First-principles data

## Zr3SeS2 (R32, rhombohedral)
HSE06 results
volume: 18 Å³ per atom

## Ag2MgSnCl6 (R3)
r2SCAN results
mean electron mass: 0.85 electron masses

## Pb2Sn2TeS2Se (Cm, monoclinic)
HSE06 results
remark: doubtful
hole mass (harmonic mean over directions): 0.114 m_e

## Rh2AgSn (Fm-3m, cubic)
rev-vdW-DF2 results
theoretical band gap: 0.0 eV

## MoFe5 (C2/m, monoclinic), constrained to the MoCr5 lattice
PBEsol results
lowest optical phonon at the zone centre (negative if imaginary): 156.3 cm⁻¹

## MgAg2SiTe4 (I-4)
PET-MAD-S 1.6 (machine-learned potential) results
remark: without LO-TO splitting
top optical phonon: 331 cm⁻¹

## MgHfZnGa (Pmmm, orthorhombic), (010)-plane biaxial strain: +2.25%
r2SCAN results
remark: without LO-TO splitting
top optical phonon: 288 cm⁻¹

## SrNiSi (P4/nmm, tetragonal)
PET-OMat-S (machine-learned potential) results
energy of formation: -0.5 eV per atom

## LiLa2AuO2Se2 (P-4m2, tetragonal)
HSE06 results
theoretical smallest direct gap: 2.166 eV

## NbV2SiC4 (P3m1, trigonal)
r2SCAN results
energy of formation: 0.0 eV per atom

## HfNi (P4/nmm, tetragonal)
PBEsol results
volume: 16 Å³ per atom

## BaAg2SiSe4 (I222, orthorhombic)
LDA results
remark: doubtful: the gap is so narrow that the bands may be crossed or inverted
theoretical smallest direct gap: 0.227 eV

## HfMoGaC (P-3m1, trigonal)
HSE06 results
theoretical band gap: 0.0 eV

## Ba2SnGeO6 (P2_1, monoclinic)
PBEsol results
remark: without LO-TO splitting
top optical phonon: 771 cm⁻¹

## Fe2Ni4MgHgN2 (I4/mmm, tetragonal)
MACE-MPA-0 (machine-learned potential) results
bulk modulus: 141 GPa

## SrSn2As2 (R-3m, rhombohedral)
PBEsol results
elastic constant C44: 43.59 GPa
Poisson's ratio (Hill average): 0.229
longitudinal speed of sound in a polycrystal: 3.924 km/s
transverse speed of sound in a polycrystal: 2.325 km/s
elastic Debye temperature: 255.0 K

## CsSrBiBr6 (P312, trigonal), (11-20)-plane biaxial strain: -0.8%
HSE06 results
theoretical smallest direct gap: 4.492 eV

## SrMgPdSi2 (I-4m2, tetragonal)
r2SCAN results
volume: 20 Å³ per atom

## AuHg2BSe4 (I-4, tetragonal)
TM results
volume: 24 Å³ per atom

## LiAg2Sc3O6 (C2/m, monoclinic)
r2SCAN results
mean electron mass: 0.71 electron masses

## TiAg (Pmma, orthorhombic), +2.4% (010) biaxial strain, out-of-plane dimension fixed
EAM (force field) results
remark: without LO-TO splitting
top optical phonon: 211 cm⁻¹

## KRb3In4Pb2Sn2 (I4mm, tetragonal)
PBEsol results
highest zone-centre vibration of the computed cell: 135.3 cm⁻¹
energy of mixing from Rb2In2PbSn and K2In2PbSn in the P4mm structure: 1.009 meV/atom

## CaZrIr2Al (I-4m2, tetragonal)
r2SCAN+D3(BJ) results
resistivity times mean free path, ρλ (along c): 15.16 10⁻¹⁶ Ω m²

## CuMn2InS4 (I-42m, tetragonal)
MACE-MPA-0+D3(BJ) (machine-learned potential) results
volume: 21 Å³ per atom